Cs2HgTe2 (Ibam, No. 72) by r2SCAN → E_form -0.96 eV atom⁻¹